DFT results

| crystal | space group | case | theory | result |
|---|---|---|---|---|
| zinc-blende SiGe | F-43m | - | GFN1-xTB (tight binding) | mean atomic volume 23 Å³ per atom |
| tetragonal SnPbO2 | #99 | +1% [001] uniaxial strain | GLLB-SC | calculated direct gap Eg,dir 2.551 eV |